(001)-oriented WZn2O4 surface (C2/c), 8.7 Å film by WC (remark: doubtful: the cells may differ in a second way, such as a distortion that only some of them made, so their differences needn't come from the stated change) → calculated E_g 1.55 eV
Al2GaAuLa, thin (100)-oriented layer, about 9 Å thick ({100} on the underlying tetragonal axes), with Zn for the outermost Al by HSE12s → calculated E_g 0.00 eV
Bi2Ge2O7 (C2/m) by HSE12 → calculated E_g 3.50 eV
(0001)-oriented Pt3Te8 surface (R-3), 7.2 Å film by HSE06 → calculated E_g 0.00 eV
(110)-oriented In3As2Sb surface (Cmc2_1), 8.6 Å film by r²SCAN → calculated E_g 1.34 eV
CoCuInBi (Pmc21), (010) surface, 16.4 Å film by BEEF-vdW → calculated E_g 0.00 eV
CdLiCsTe2 (I-4m2) by HSE06 → calculated E_g 2.38 eV
Mg4La2PtAg (Amm2), (010) surface, 6.6 Å film by PBEsol → calculated E_g 0.00 eV
(110)-oriented GaCoMnNb surface (F-43m), 6.2 Å film by HISS → calculated E_g 0.00 eV
(110)-oriented InZnPd2 surface (Fm-3m), 6.7 Å film by HSE06 → calculated E_g 0.00 eV
(10-11)-oriented Ni6Ti7 surface (R-3m), 12.3 Å film by HSE06 → calculated E_g 0.00 eV
Al2GaInP2Sb2 (Cm) by HSE06@PBE → calculated E_g 0.62 eV